Computed values

[DFT (r2SCAN)] NaRbCsF₃ in P2₁/m: field gradient Vzz (Cs) = 10.1 ×10²¹ V/m², field gradient's asymmetry (Cs) = 0.16, quadrupole coupling size (Cs) = 0.835 MHz, highest NQR line (Cs) = 0.178 MHz, field gradient Vzz (Rb) = -1.46 ×10²¹ V/m², field gradient's asymmetry (Rb) = 0.55
[DFT (r2SCAN)] Ag2CuGeSe4 in I-4: field gradient Vzz (Cu) = -0.79 ×10²¹ V/m², field gradient's asymmetry (Cu) = 0.00, quadrupole coupling size (Cu) = 4.21 MHz, highest NQR line (Cu) = 2.11 MHz, field gradient Vzz (Ge) = -0.01 ×10²¹ V/m², field gradient Vzz (Se) = 27.9 ×10²¹ V/m²
[r2SCAN+rVV10] TlK₂RbCl₄ in P2/m: field gradient Vzz (Rb) = -0.94 ×10²¹ V/m², field gradient's asymmetry (Rb) = 0.48, quadrupole coupling size (Rb) = 3.03 MHz, highest NQR line (Rb) = 1.57 MHz, field gradient Vzz (Tl) = -1.71 ×10²¹ V/m², field gradient's asymmetry (Tl) = 0.01
[DFT (r2SCAN)] Al₂LaGe₂ in P3̄m1: field gradient Vzz (La) = -0.71 ×10²¹ V/m², field gradient's asymmetry (La) = 0.00, quadrupole coupling size (La) = 3.52 MHz, highest NQR line (La) = 0.754 MHz, field gradient Vzz (Al) = -0.42 ×10²¹ V/m², field gradient's asymmetry (Al) = 0.00
[DFT (r2SCAN)] PtZnY₂O₆ in P2₁/c: field gradient Vzz (Y) = -8.68 ×10²¹ V/m², field gradient's asymmetry (Y) = 0.48, field gradient Vzz (Zn) = -1.63 ×10²¹ V/m², field gradient's asymmetry (Zn) = 0.83, quadrupole coupling size (Zn) = 4.81 MHz, highest NQR line (Zn) = 1.31 MHz
[r2SCAN+rVV10] Bi₂Sn₆Sr in C2/m: field gradient Vzz (Sr) = 4.19 ×10²¹ V/m², field gradient's asymmetry (Sr) = 0.32, quadrupole coupling size (Sr) = 30.9 MHz, highest NQR line (Sr) = 5.11 MHz, field gradient Vzz (Bi) = -31.3 ×10²¹ V/m², field gradient's asymmetry (Bi) = 0.72
[DFT (r2SCAN)] LaBa₂F₇ in Cm: field gradient Vzz (La) = 4.49 ×10²¹ V/m², field gradient's asymmetry (La) = 0.43, quadrupole coupling size (La) = 22.4 MHz, highest NQR line (La) = 4.71 MHz
[DFT (r2SCAN)] Sr2Ru2Ge2C in C2/m: field gradient Vzz (C) = -3.52 ×10²¹ V/m², field gradient's asymmetry (C) = 0.31
[DFT (r2SCAN)] RbO₃ in P2₁: field gradient Vzz (Rb) = -1.63 ×10²¹ V/m², field gradient's asymmetry (Rb) = 0.63, quadrupole coupling size (Rb) = 5.25 MHz, highest NQR line (Rb) = 2.79 MHz
[r2SCAN+U] NaFeW2O8 in P2/c: field gradient Vzz (Na) = -0.73 ×10²¹ V/m², field gradient's asymmetry (Na) = 0.00, quadrupole coupling size (Na) = 1.85 MHz, highest NQR line (Na) = 0.923 MHz, field gradient Vzz (Fe) = -2.66 ×10²¹ V/m², field gradient's asymmetry (Fe) = 0.91
[DFT (r2SCAN)] AlNiY in Pbcm: field gradient Vzz (Al) = -1.82 ×10²¹ V/m², field gradient's asymmetry (Al) = 0.17, quadrupole coupling size (Al) = 6.47 MHz, highest NQR line (Al) = 1.93 MHz
[DFT (r2SCAN)] SnCu₂La in P6₃/mmc: field gradient Vzz (La) = 2.04 ×10²¹ V/m², field gradient's asymmetry (La) = 0.00, quadrupole coupling size (La) = 10.2 MHz, highest NQR line (La) = 2.18 MHz, field gradient Vzz (Cu) = 0.82 ×10²¹ V/m², field gradient's asymmetry (Cu) = 0.00
[DFT (r2SCAN)] CuRh₃Sr₂Sb₄ in P4̄m2: field gradient Vzz (Sr) = -1.39 ×10²¹ V/m², field gradient's asymmetry (Sr) = 0.83, quadrupole coupling size (Sr) = 10.3 MHz, highest NQR line (Sr) = 1.61 MHz, field gradient Vzz (Cu) = 0.38 ×10²¹ V/m², field gradient's asymmetry (Cu) = 0.00
[r2SCAN+U] Fe₄CdCu₃O₁₂ in Im3̄: field gradient Vzz (Cu) = -13.0 ×10²¹ V/m², field gradient's asymmetry (Cu) = 0.19, quadrupole coupling size (Cu) = 69.1 MHz, highest NQR line (Cu) = 34.7 MHz, field gradient Vzz (Cd) = -1.19 ×10²¹ V/m², field gradient's asymmetry (Cd) = 0.00
[DFT (r2SCAN)] Zn2P2O7 in P-1: field gradient Vzz (Zn) = -5.90 ×10²¹ V/m², field gradient's asymmetry (Zn) = 0.80, quadrupole coupling size (Zn) = 17.4 MHz, highest NQR line (Zn) = 4.75 MHz, field gradient Vzz (P) = 6.47 ×10²¹ V/m², field gradient's asymmetry (P) = 0.24
[r2SCAN+rVV10] Cs2NaLuAt6 in Fm-3m: field gradient Vzz (Cs) = 0.00 ×10²¹ V/m², field gradient Vzz (Na) = 0.00 ×10²¹ V/m², field gradient Vzz (Lu) = 0.00 ×10²¹ V/m², field gradient Vzz (At) = 36.9 ×10²¹ V/m², field gradient's asymmetry (At) = 0.00
[DFT (r2SCAN)] NbTa₃Li₄O₁₂ in R3: field gradient Vzz (Nb) = 1.61 ×10²¹ V/m², field gradient's asymmetry (Nb) = 0.00, quadrupole coupling size (Nb) = 12.5 MHz, highest NQR line (Nb) = 2.08 MHz
[DFT (r2SCAN)] LiPdRhF6 in P-31c: field gradient Vzz (F) = 14.9 ×10²¹ V/m², field gradient's asymmetry (F) = 0.60
[DFT (r2SCAN)] ZnScGaO4 in Imma: field gradient Vzz (Zn) = -0.51 ×10²¹ V/m², field gradient's asymmetry (Zn) = 0.03, quadrupole coupling size (Zn) = 1.50 MHz, highest NQR line (Zn) = 0.450 MHz, field gradient Vzz (Sc) = -2.28 ×10²¹ V/m², field gradient's asymmetry (Sc) = 0.88
[DFT (r2SCAN)] SrBaO₂ in R3̄m: field gradient Vzz (Ba) = -7.03 ×10²¹ V/m², field gradient's asymmetry (Ba) = 0.00, quadrupole coupling size (Ba) = 40.1 MHz, highest NQR line (Ba) = 20.1 MHz, field gradient Vzz (Sr) = 2.73 ×10²¹ V/m², field gradient's asymmetry (Sr) = 0.00
[DFT (r2SCAN)] ZnCo₄Ge₆ in I4̄2m: field gradient Vzz (Co) = -2.25 ×10²¹ V/m², field gradient's asymmetry (Co) = 0.60, quadrupole coupling size (Co) = 22.9 MHz, highest NQR line (Co) = 4.72 MHz, field gradient Vzz (Zn) = 4.75 ×10²¹ V/m², field gradient's asymmetry (Zn) = 0.00
[r2SCAN+rVV10] LiTl3Br4 in Pmn21: field gradient Vzz (Li) = 0.047 ×10²¹ V/m², field gradient's asymmetry (Li) = 0.15, quadrupole coupling size (Li) = 0.045 MHz, highest NQR line (Li) = 0.023 MHz
[DFT (r2SCAN)] AlNi₇As₂Te₂ in I4/mmm: field gradient Vzz (Al) = -0.34 ×10²¹ V/m², field gradient's asymmetry (Al) = 0.00, quadrupole coupling size (Al) = 1.20 MHz, highest NQR line (Al) = 0.360 MHz, field gradient Vzz (As) = -5.69 ×10²¹ V/m², field gradient's asymmetry (As) = 0.00
[DFT (r2SCAN)] BiRa₂F₈ in Imm2: field gradient Vzz (Ra) = -8.52 ×10²¹ V/m², field gradient's asymmetry (Ra) = 0.82, field gradient Vzz (Bi) = -15.6 ×10²¹ V/m², field gradient's asymmetry (Bi) = 0.62, quadrupole coupling size (Bi) = 159 MHz, highest NQR line (Bi) = 25.6 MHz